Calculated properties

crystal & space group & method & remark & magnetic moment per atom [μB per atom] \\
\hline
C15 YIr2 & Fd-3m & DFT (PBE) & - & 0.00 \\
strontium chromate(VI) & I4$_{1}$/amd, #141 & r²SCAN+rVV10 & - & 0.00 \\
Y$_{5}$Ni$_{2}$Sb & I4/mcm, #140 & r2SCAN meta-GGA & - & 0.00 \\
ReAlSi & I4$_{1}$/amd, #141 & r2SCAN meta-GGA & - & 0.00 \\
PrNi2Ge2 & I4/mmm & r2SCAN meta-GGA & 4f moments left out & 0.00 \\
KHg2-type SrAl$_{2}$ & - & r2SCAN meta-GGA & - & 0.00 \\
scheelite-type zirconium orthosilicate & - & r2SCAN meta-GGA & - & 0.00 \\
Mg4ZnO5 & C2/m & r2SCAN meta-GGA & - & 0.00 \\
Zr3Sn8O22 & C2/m & r2SCAN meta-GGA & - & 0.00 \\
MoS3 & P21/m & r²SCAN+rVV10 & - & 0.00 \\
magnesium dichloride & R$\bar{3}$m, #166 & HSE06+D3 & - & 0.00 \\
tetragonal WSi2 & I4/mmm & DFT-LDA & - & 0.00 \\
ErNiSb$_{2}$ & P4/nmm, #129 & r2SCAN meta-GGA & 4f moments left out & 0.00 \\
O3-NaCrO2 & R-3m & r²SCAN+U & - & 0.00 \\
Y$_{2}$CrO$_{6}$ & I$\bar{4}$2m, #121 & r2SCAN meta-GGA & - & 0.00 \\
PbBr$_{3}$ & P2$_{1}$/c, #14 & r²SCAN+rVV10 & - & 0.00 \\
Ti$_{16}$N$_{15}$ & P4/mmm, #123 & r2SCAN meta-GGA & - & 0.00 \\
Cd(BF4)I & C2 & vdW-DF-cx & - & 0.00 \\
ZnRe2O8 & P-3m1 & r2SCAN meta-GGA & - & 0.00 \\
LiLu$_{2}$Ru & Fm$\bar{3}$m, #225 & r2SCAN meta-GGA & - & 0.00 \\
BiIn11Ge12O42 & P-3m1 & r2SCAN meta-GGA & - & 0.00 \\
Na$_{3}$AsOS$_{3}$ & R3m, #160 & r2SCAN meta-GGA & - & 0.00 \\
SrB4N4Te & P21/m & r²SCAN+rVV10 & - & 0.00 \\
PbTaF$_{7}$ & P$\bar{1}$, #2 & r2SCAN meta-GGA & - & 0.00 \\